Calculated properties

| Crystal | Space group | Functional | d_max from Rh to its first coordination shell [Å] |
|---|---|---|---|
| Rh₅Ta | #65 | r2SCAN | 2.783 |